When the reaction [C4H7O]* + Hf(NMe2)4 → NMe2* + [C4H7O]Hf(NMe2)3* (Hf(NMe2)4 = tetrakis(dimethylamido)hafnium) at a full inhibitor layer of butanal (bound by butanal → C4H7O* + ½ H2; 6.1 per nm²), less one molecule per cell, on clean Co(0001) (1.47 nm² cell, gas at 10 Pa) is calculated with transition-state theory on r2SCAN+rVV10 (remark: not checked against measurements; from a constrained structure, not a true saddle; the final products' energy is unknown; the reference layer relaxed to a lower form; with estimated vibrations), the log10(net TOF / s⁻¹) at 150 °C, without competing reactions is -45.7, the log10(net TOF / s⁻¹) at 250 °C, without competing reactions is -38.0 and the log10(net TOF / s⁻¹) at 350 °C, without competing reactions is -32.7.